Calculated properties

According to a photodiode's simulation (drift-diffusion, with HSE06's gap and carriers and r2SCAN+rVV10's spectrum), tetragonal Cd<sub>4</sub>SnGe<sub>2</sub>SiAs<sub>8</sub> [No. 81] (wavelength: 850, thickness: 800, diameter: 10, bias: 2.8, gap: HSE06, bands: hse06) has a photodiode cut-off frequency of 93.46 GHz, a photodiode quantum efficiency (QE) at 850 nm of 96 %, a bandwidth × quantum efficiency of 89.95 GHz and a photodiode saturation current density of 32736.0 A/cm².
At the a photodiode's simulation (drift-diffusion, with HSE06's gap and AMSET on r2SCAN's bands) level, tetragonal Ba<sub>2</sub>InHO<sub>3</sub> [No. 129] (wavelength: 266, thickness: 1200, diameter: 40, bias: 3, gap: HSE06, bands: semilocal) shows a photodiode cut-off frequency of 3.48 GHz, a photodiode quantum efficiency (QE) at 266 nm of 100 %, a bandwidth × quantum efficiency of 3.48 GHz and a photodiode saturation current density of 834.8 A/cm².
According to a photodiode's simulation (drift-diffusion, with HSE06's gap and AMSET on r2SCAN's bands), monoclinic K<sub>2</sub>Sn<sub>2</sub>O<sub>3</sub> [No. 12] has a photodiode cut-off frequency of 22.62 GHz, a bandwidth × quantum efficiency of 20.69 GHz, a photodiode saturation current density of 4011.7 A/cm² and a photodiode quantum efficiency (QE) at 580 nm of 91 %.
At the a photodiode's simulation (drift-diffusion, with HSE06's gap and AMSET on r2SCAN's bands) level, orthorhombic HgZnAsI [No. 33] (wavelength: 355, thickness: 2000, diameter: 80, bias: 5, gap: HSE06, bands: semilocal) shows a photodiode cut-off frequency of 3.68 GHz, a photodiode quantum efficiency (QE) at 355 nm of 100 %, a bandwidth × quantum efficiency of 3.68 GHz and a photodiode saturation current density of 228.5 A/cm².
At the a photodiode's simulation (drift-diffusion, with HSE06's gap and AMSET on r2SCAN's bands) level, Ruddlesden–Popper Ba<sub>3</sub>Zr<sub>2</sub>O<sub>7</sub> (wavelength: 193, thickness: 2000, diameter: 80, bias: 5, gap: HSE06, bands: semilocal) shows a photodiode cut-off frequency of 2.69 GHz, a photodiode quantum efficiency (QE) at 193 nm of 100 %, a bandwidth × quantum efficiency of 2.69 GHz and a photodiode saturation current density of 774.6 A/cm².
At the a photodiode's simulation (drift-diffusion, with HSE06's gap and AMSET on r2SCAN's bands) level, LT-hafnium molybdate (wavelength: 213, thickness: 1000, diameter: 30, bias: 2, gap: HSE06, bands: semilocal) shows a photodiode cut-off frequency of 2.73 GHz, a photodiode quantum efficiency (QE) at 213 nm of 100 %, a bandwidth × quantum efficiency of 2.73 GHz and a photodiode saturation current density of 348.3 A/cm².
At the a photodiode's simulation (drift-diffusion, with HSE06's gap and AMSET on r2SCAN's bands) level, orthorhombic BaZn<sub>2</sub>Se<sub>3</sub> [No. 31] (wavelength: 355, thickness: 2000, diameter: 80, bias: 5, gap: HSE06, bands: semilocal) shows a photodiode cut-off frequency of 4.71 GHz, a photodiode quantum efficiency (QE) at 355 nm of 100 %, a bandwidth × quantum efficiency of 4.71 GHz and a photodiode saturation current density of 330.6 A/cm².
At the a photodiode's simulation (drift-diffusion, with G0W0's gap, HSE06's carriers and r2SCAN's spectrum) level, zinc blende gallium monoarsenide (wavelength: 850, thickness: 600, diameter: 5, bias: 1.2, gap: G0W0, bands: hse06) shows a photodiode cut-off frequency of 82.88 GHz, a photodiode quantum efficiency (QE) at 850 nm of 56 %, a bandwidth × quantum efficiency of 46.23 GHz and a photodiode saturation current density of 32032.6 A/cm².
At the a photodiode's simulation (drift-diffusion, with HSE06's gap and carriers and r2SCAN+rVV10's spectrum) level, Cu2Se [Pca21] (wavelength: 980, thickness: 1500, diameter: 20, bias: 2, gap: HSE06, bands: hse06) shows a photodiode cut-off frequency of 6.09 GHz, a photodiode quantum efficiency (QE) at 980 nm of 99 %, a bandwidth × quantum efficiency of 6.02 GHz and a photodiode saturation current density of 795.8 A/cm².
According to a photodiode's simulation (drift-diffusion, with HSE06's gap and AMSET on r2SCAN's bands), MgInGaTe2Se2 [R3m] has a photodiode cut-off frequency of 31.89 GHz, a bandwidth × quantum efficiency of 31.85 GHz, a photodiode saturation current density of 4445.9 A/cm² and a photodiode quantum efficiency (QE) at 430 nm of 100 %.